DFT results

Crystal  Theory  Remark  Result
amorphous Co42Fe34B24  r2SCAN meta-GGA  a learned potential made the glass  mass density 7.780 g/cm³; average atomic coordination 12.2; mean nearest-neighbour bond distance 2.420 angstrom; energy of formation -0.0113 eV per atom
a-B–Ba–Al–O (27.5 at.% B, 11.4 at.% Ba, 3.4 at.% Al and 57.7 at.% O)  r2SCAN with HSE06's shift  a learned potential made the glass  calculated Tauc optical gap 6.36 eV; refractive index at a wavelength of 633 nm 1.626
a-AgGeTeSe (atomic ratio Ag:Ge:Te:Se = 7:26:22:45)  r2SCAN with HSE06's shift  a learned potential made the glass; this method failed a lab check: Tauc gap, between like materials  calculated Tauc optical gap 0.925 eV
a-Si–B–Li–O (23 at.% Si, 9.7 at.% B, 4.5 at.% Li and 62.8 at.% O)  r2SCAN meta-GGA  a learned potential made the glass  zero-frequency dielectric constant 4.60
amorphous Co33Fe33B28Ta6  r2SCAN meta-GGA  a learned potential made the glass  mass density 8.595 g/cm³; average atomic coordination 11.9; mean nearest-neighbour bond distance 2.419 angstrom; energy of formation -0.0531 eV per atom
a-Zn–Sn–Mg–O (34.1 at.% Zn, 9.1 at.% Sn, 2.3 at.% Mg and 54.5 at.% O)  r2SCAN with HSE06's shift  a learned potential made the glass  refractive index at a wavelength of 633 nm 2.072
amorphous Ti60Nb23La17 oxide  r2SCAN meta-GGA  a learned potential made the glass  zero-frequency dielectric constant 28.5
amorphous Zn50W20Si18Ge12 oxide  r2SCAN meta-GGA  a learned potential made the glass  zero-frequency dielectric constant 10.0
CoFeNbSi metallic glass (atomic ratio Co:Fe:Nb:Si = 39:35:12:14)  r2SCAN meta-GGA  a learned potential made the glass  mass density 7.850 g/cm³; average atomic coordination 12.6; mean nearest-neighbour bond distance 2.598 angstrom; energy of formation -0.0549 eV per atom
a-SiN:H (32 at.% Si, 38 at.% N and 30 at.% H, 2.687 g/cm3)  r2SCAN with HSE06's shift  a learned potential made the glass; this method failed a lab check: refractive index  refractive index at a wavelength of 633 nm 2.078
amorphous W51B40Si9  r2SCAN meta-GGA  a learned potential made the glass  mass density 14.07 g/cm³; average atomic coordination 10.8; mean nearest-neighbour bond distance 2.543 angstrom; energy of formation 0.0544 eV per atom
a-GeSbTeSe (atomic ratio Ge:Sb:Te:Se = 25:20:22:33)  r2SCAN meta-GGA  a learned potential made the glass  zero-frequency dielectric constant 25.2
amorphous Hf85Si10Al5 oxide  r2SCAN with HSE06's shift  a learned potential made the glass  calculated Tauc optical gap 5.63 eV; refractive index at a wavelength of 633 nm 2.026
a-Hf–Lu–O (20.1 at.% Hf, 15.8 at.% Lu and 64 at.% O)  r2SCAN meta-GGA  a learned potential made the glass  zero-frequency dielectric constant 17.5
a-B–Si–Ge–O (23 at.% B, 8.2 at.% Si, 5.9 at.% Ge and 62.8 at.% O)  r2SCAN with HSE06's shift  a learned potential made the glass  calculated Tauc optical gap 6.50 eV; refractive index at a wavelength of 633 nm 1.489
amorphous Ta95Ge5 oxide  r2SCAN meta-GGA  a learned potential made the glass  zero-frequency dielectric constant 18.5